Computed values

formula & system & theory & remark & change in spin moment of the ferromagnetic slab upon adsorption [μB per molecule] \\
\hline
bare Ni(111) surface & ordered monolayer of the phosphonic acid C11H25O3P (R-PO(OH)2 → RPO3H* + ½ H2, R = undecyl), 3.85 molecules per nm², 1 per cell & optB88-vdW on rev-vdW-DF2 geometries & not checked against measurements; uncertain by about 0.2 μB & 0.2 \\
bare Co(0001) surface & ordered monolayer of the phosphonic acid C11H26NO3P (R-PO(OH)2 → RPO3H* + ½ H2, R = 11-aminoundecyl), 4.76 molecules per nm², 1 per cell & BEEF-vdW on rev-vdW-DF2 geometries & not checked against measurements; uncertain by about 0.2 μB & 0.0 \\